{"compound": "the gas-phase ion-pair formation e⁻ + ClF → Cl⁺ + F⁻ + e⁻", "method": "r²SCAN-D4//ωB97X-D3(BJ)", "remark": "not checked against measurements", "Eth (thermochemical, 0 K) [eV]": 12.33}
{"compound": "MoO2H⁺ (rearranged) + Cl + 2e⁻ channel in the electron ionization of gas-phase MoO2HCl", "method": "PBE0-D3(BJ)//ωB97X-D3(BJ)", "remark": "not checked against measurements", "Eth (thermochemical, 0 K) [eV]": 12.39}
{"compound": "gas-phase ion-pair formation e⁻ + Ti(SiMe3)Cl3 → Ti(SiMe3)Cl2⁺ (rearranged) + Cl⁻ + e⁻", "method": "PBE0-D3(BJ)//ωB97X-D3(BJ)", "remark": "not checked against measurements; a ground state's spin is unsure", "Eth (thermochemical, 0 K) [eV]": 7.59}
{"compound": "production of SiH3⁻ plus TaCl4 by dissociative attachment of a free electron to vapor-phase Ta(SiH3)Cl4", "method": "B2GP-PLYP-D3(BJ)//ωB97X-D3(BJ)", "remark": "not checked against measurements", "Eth (thermochemical, 0 K) [eV]": 0.80}
{"compound": "ionizing electron–C2F5Br collision in the gas phase that yields the CF2Br cation, a neutral CF3 fragment and 2 free electrons", "system": "parent molecule: bromopentafluoroethane", "method": "ωB97M-V//ωB97X-D3(BJ)", "Eth (thermochemical, 0 K) [eV]": 12.26}
{"compound": "the gas-phase ion-pair formation e⁻ + RuO2I → RuO2⁺ + I⁻ + e⁻", "method": "CCSD(T)//ωB97X-D3(BJ)", "remark": "not checked against measurements; some of this molecule's thresholds have a large triples correction", "Eth (thermochemical, 0 K) [eV]": 9.18}
{"compound": "the gas-phase dissociative ionization e⁻ + Fe(CO)4(PH3) → Fe(CO)3(PH3) + CO⁺ + 2 e⁻", "method": "ωB97M-V//ωB97X-D3(BJ)", "remark": "not checked against measurements; the double hybrid and the other functionals disagree; a ground state's spin is unsure", "Eth (thermochemical, 0 K) [eV]": 15.46}
{"compound": "gas-phase dissociative electron attachment e⁻ + ZnCl(NEt2) → ZnCl + NEt2⁻", "method": "B2GP-PLYP-D3(BJ)//ωB97X-D3(BJ)", "remark": "not checked against measurements", "Eth (thermochemical, 0 K) [eV]": 2.33}
{"compound": "gas-phase dissociative electron attachment e⁻ + TMDSO → CH3SiHOSiH(CH3)2 + CH3⁻", "system": "parent molecule: 1,1,3,3-tetramethyldisiloxane", "method": "CCSD(T)//ωB97X-D3(BJ)", "remark": "not checked against measurements", "Eth (thermochemical, 0 K) [eV]": 3.91}
{"compound": "gas-phase electron-impact dissociative ionization CO + e⁻ → O⁺ + C + 2e⁻", "method": "PBE0-D3(BJ)//ωB97X-D3(BJ)", "remark": "not checked against measurements", "Eth (thermochemical, 0 K) [eV]": 24.75}
{"compound": "the gas-phase ion-pair formation e⁻ + CH2C≡CH → CH2C⁺ + CH⁻ + e⁻", "system": "parent molecule: propargyl radical", "method": "r²SCAN-D4//ωB97X-D3(BJ)", "remark": "not checked against measurements", "Eth (thermochemical, 0 K) [eV]": 16.82}
{"compound": "gas-phase DEA reaction SbOBr + e⁻ → SbO⁻ + Br", "method": "CCSD(T)//ωB97X-D3(BJ)", "remark": "not checked against measurements", "Eth (thermochemical, 0 K) [eV]": 1.35}
{"compound": "gas-phase dissociative electron attachment e⁻ + SnMe3(dmae) → SnMe3 + dmae⁻", "system": "dmae: 2-dimethylaminoethoxo", "method": "PBE0-D3(BJ)//ωB97X-D3(BJ)", "remark": "not checked against measurements", "Eth (thermochemical, 0 K) [eV]": 1.77}
{"compound": "the gas-phase dissociative ionization e⁻ + Y(NH2) → Y⁺ + NH2 + 2 e⁻", "method": "r²SCAN-D4//ωB97X-D3(BJ)", "remark": "not checked against measurements; a ground state's spin is unsure", "Eth (thermochemical, 0 K) [eV]": 10.08}
{"compound": "gas-phase ion-pair formation e⁻ + BH2(OMe) → BH2⁺ + OCH3⁻ + e⁻", "method": "PBE0-D3(BJ)//ωB97X-D3(BJ)", "remark": "not checked against measurements", "Eth (thermochemical, 0 K) [eV]": 12.85}
{"compound": "dissociative ionization of gaseous SOF4 into SF4 + O⁺ + 2 e⁻ by electron impact", "method": "B2GP-PLYP-D3(BJ)//ωB97X-D3(BJ)", "remark": "not checked against measurements", "Eth (thermochemical, 0 K) [eV]": 17.21}